First-principles data

Formula, Symmetry, Method, Softest optical mode frequency at q = 0 (negative if unstable) [1/cm], Mean electronic dielectric constant ε_∞, Directionally averaged long-wavelength refractive index
Cs2SiGeH6, Pm, r²SCAN, 38.34, 3.198, 1.788